Simulation summary

bare (001)-oriented monoclinic ZrO2 surface, ordered monolayer of the carboxylic acid C5H10O2 (R-COOH → RCOO* + H*, R = butyl, H* on a surface anion), packing density 2.48 molecules/nm², 2 per supercell; r2SCAN+rVV10 on rev-vdW-DF2 geometries (remark: this kind of calculation missed its lab check; such changes were mostly too negative; the surface may rebuild to a lower form; includes a rearrangement of the surface); change in work function on coating (the step in the vacuum level, with no band bending): -1.49 eV